DFT results

| Compound | Symmetry | System | Method | max. principal κ_L (300 K, BTE, r2SCAN) [W/(m·K)] | r2SCAN BTE phonon thermal conductivity κ_ph in the direction of poorest heat conduction at 300 K [W/(m·K)] | κ_L,max/κ_L,min at 300 K (r2SCAN, BTE) | Isotopically pure average lattice thermal conductivity at 300 K (r2SCAN, BTE) [W/(m·K)] | Mean fractional phonon linewidth at T = 300 K from r²SCAN Boltzmann transport calculations [%] | Wigner coherence term as a fraction of the total lattice thermal conductivity at 300 K (r2SCAN, Boltzmann transport) [%] |
|---|---|---|---|---|---|---|---|---|---|
| ZnCN2 | Fdd2 | temperature: 300 | r2SCAN+rVV10 | 15.21 | 7.16 | 2.12 | 11.35 | 1.7 | 2 |